Simulation summary

Q: What does DFT (r2SCAN) give for an N vacancy with added F near the interface of Si3N4 on the polar faces of GaN (1.5 Å into the amorphous Si3N4 from interface 1, the Ga face, (0001), of GaN against Si3N4) (remark: one site in one model; one charge is only metastable; the glass itself may hold the carrier; the defect moves or rebonds away from this site; the same calculation in HSE06 missed its lab check)?
A: The ε(+1/0) − E_VBM, GaN is 0.54 eV.

Task: estimate the ωB97X-D3(BJ) result for the gas-phase protolysis transition state [RuF₅···(CH₃)₂NNH₂]‡ leading to Ru(CH₃N(CH₃)NH)F₄ + HF (on the quartet potential energy surface).
Answer: length of the developing hydrogen–fluorine bond 1.28 Å and BO_Mayer(H–F) of the forming bond 0.38

Task: estimate the r2SCAN+rVV10 result for initially bare 4H-SiC(11-20), after adsorbing 11.2 Cl per nm² (1.07 nm² cell) (remark: a rebuilt layer, which a real surface needn't reach; this method missed its lab check on level shifts).
Answer: VBM of the upper half of the slab vs. vacuum -5.47 eV and E_CBM − E_vac for the slab's top half -4.46 eV

Q: What does hybrid DFT (HSE06) give for Mg on Al's site next to N on O's site in theta-Al2O3 in C2/m (charge +1, spin 1/2, on the O site with 3 Al at a mean 1.83 Å and the Al site with 6 O at a mean 1.93 Å, about C1 symmetry, nucleus: O with 3 Al at 1.73 to 1.87 Å, 2.71 Å from the atom with the most spin)?
A: The PAW-sphere p spin population of the atom is 0.018 electrons.

Q: What does r2SCAN+rVV10 give for one HF molecule on free-standing monolayer 1H-MoS2 with a vacancy of one Mo and three of its S neighbours (cut from the upper face) (in its physisorption well on the upper side) (remark: the defect has reconstructed, with an atom moved to another site; the molecule can also react with the sheet)?
A: The height of its centre of mass above the sheet's mid-plane is 2.72 Å, the in-plane radial distance r of the center of mass from the defect center is 1.84 Å, the angle between the line from the molecule's F to its H and the normal that points away from the sheet is 83 degrees, the Bader charge q of the molecule is -0.04 e, the minimum molecule–sheet distance d(H_mol–S_sheet) is 2.50 Å and the minimum molecule–sheet distance d(F_mol–Mo_sheet) is 3.40 Å.

Task: estimate the r2SCAN+rVV10 result for the reaction La-O + CH3OH → La-OCH3 + H-O of one molecule with one La-O bond in amorphous phase of La₂Si₂O₇ (lowest among the bonds of this kind examined) (remark: this method missed its lab check on reaction energies; a learned potential made the glass; the search is unsure in glasses with a metal; the attacked bond doesn't fully break).
Answer: E(product) − E(empty glass) − E(free molecule) -1.16 eV

Task: estimate the PBEsol on HSE06 geometries result for a Ti–N defect pair (Ti_{Hf}–Nᵢ) in m-HfO₂ (charge 0, spin 1/2, about C1 symmetry, nucleus: Hf with 6 O at 2.03 to 2.25 Å and 1 N at 2.24 Å, 2.24 Å from the atom with the most spin) (remark: hardly checked against measurements for such a metal; this charge is never the stable one; the isotropic part lacks core polarization).
Answer: ¹⁷⁷Hf isotropic hyperfine parameter a_iso 18.4 MHz and dipolar ¹⁷⁷Hf hyperfine coupling constant T (A∥ = a_iso + 2T) 2.19 MHz

Task: estimate the HISS result for a substitutional Cu impurity at the Ti site (Cu_{Ti}) in rutile TiO₂ in #136 (total magnetization (μB): 2 for q = -1, 1 for q = -2) (remark: depends on the cell's size; such barriers missed their lab check, and real ones can be far lower).
Answer: Marcus activation energy for electron capture by the defect in charge state -1 1.15 eV

Q: What does r2SCAN+rVV10//rev-vdW-DF2 give for MoP(PF₃)* decomposition to Mo(PF₃)* + P* over Mo/N-terminated β-Mo₂N(001) (remark: the same calculation in rev-vdW-DF2 missed its lab check; the saddle has no imaginary mode on a rigid slab; the barrier may be too low, as DFT didn't follow the whole path)?
A: The forward barrier Ea,fwd, referenced to the adsorbed reactant is 1.01 eV.

Q: What does transition-state theory on r2SCAN+rVV10 give for a single Si adatom on monolayer 1T-HfSe2 (remark: this method missed its lab check on barriers; may depend on the cell and k-mesh)?
A: The adatom hop rate per path along the easy diffusion direction at 25 °C is 1300 s⁻¹, the adatom hop rate per path along the easy diffusion direction at 100 °C is 110000 s⁻¹, the adatom hop rate per path along the easy diffusion direction at 250 °C is 1.8e+07 s⁻¹ and the adatom hop rate per path along the easy diffusion direction at 400 °C is 3e+08 s⁻¹.

Task: estimate the rev-vdW-DF2 result for *CH₃C(CH₂)(CH₃)NH₂ → *CH₃C(CH)(CH₃)NH₂ + *H over Co(0001).
Answer: C-H bond length in the transition state (breaking bond) 1.61 Å, ν_imag of the transition state (magnitude, slab frozen) 876 1/cm, net atomic Bader charges summed over the adsorbate in the transition state -0.37 e and ZPVE correction to the forward barrier height -0.14 eV

Q: What does HSE06 ΔSCF on r2SCAN geometries give for Ca on Ga's site next to a vacancy of N in wurtzite GaN in P63mc (charge 0, atom: Ga with 3 N at 1.92 to 1.96 Å, 1.9 Å from the defect) (remark: such values missed their lab check, which had only other elements)?
A: The ΔBE(Ga 2p) vs. defect-free bulk is 0.27 eV.

Task: estimate the HISS result for interstitial N₂ in a-InGaZnO with In:Ga:Zn = 2:2:1 (remark: a learned potential made the glass; not checked against measurements; a lower hop is often missed; one hop doesn't show how mobile it is; the sites that gave a value needn't be typical).
Answer: site-to-site standard deviation of the lowest activation energy for a single N₂ hop (sites beside voids, charge 0) 0.59 eV

Task: estimate the rev-vdW-DF2//r2SCAN+rVV10 result for the etch step *InF + HF(g) → *InF-F + H (on 1 As) (HF splitting its H-F bond; once the site has reacted with 1 HF) on bare In0.5Ga0.5As(110) (1.46 nm² cell) (remark: not checked against measurements; the alloy is an ordered stand-in).
Answer: energy change on adsorption of the intact reactant (negative if bound) -1.11 eV

Q: What does detailed balance with unit sticking on RPBE//rev-vdW-DF2 give for SiBr2 adsorbed on Si-terminated HfSi(210) (axes b < c < a) (remark: the same calculation in rev-vdW-DF2 missed its lab check on binding energies; some starts fell apart, so it may be short-lived)?
A: The log10 of the desorption rate constant in s⁻¹ at 200 °C is -2.0, the log10 of the desorption rate constant in s⁻¹ at 300 °C is 1.2 and the log10 of the desorption rate constant in s⁻¹ at 400 °C is 3.5.

Task: estimate the rev-vdW-DF2 result for the band of the antisymmetric C-H stretch of CH3 bonded to O (2 modes per cell) at the reacting site after the step O-H* + SiMe3(OMe) → O-SiMe2(OMe)* + CH4 on amorphous SiO₂ slab bearing 4.1 OH per square nanometer of surface (computational cell 1.5 nm² in area) (remark: one small patch, and a learned potential made the glass; the product may have lower forms).
Answer: average length of the stretching bonds 1.101 Å